DFT results

1. Sr3ZnSb2O9 (space group P-3m1): r²SCAN (remark: has imaginary modes) electronic permittivity 4.01, refractive index 2.00, birefringence 0.021, reflectance below the gap 0.112, electronic polarisability 23.0 Å³ per formula unit, highest polar longitudinal frequency 791 cm-1